DFT results

Ag7Si [Fm-3m]; MACE-MPA-0 (machine-learned potential); longitudinal sound velocity vl (polycrystalline): 3.481 km/s; polycrystalline transverse sound velocity: 1.571 km/s; Debye characteristic temperature from elastic data: 202.8 K
BaSrCdMoO6 [F-43m]; LDA+U (remark: doubtful); reciprocal of the direction-averaged inverse hole effective mass: 0.658 m0
sodium ozonide [P21, #4], +0.5% uniaxial strain along [001]; vdW-DF-C09; density of states within about 0.2 eV of the Fermi energy: 1.124 states/eV per atom; energy difference ΔE with respect to the unstrained lattice: -0.075 meV atom⁻¹; longitudinal stress in uniaxial tension (+) or compression (−): 0.057 GPa
BeCd2S4Zn [P-42m, #111]; DFT (PBEsol); incompressibility: 73 GPa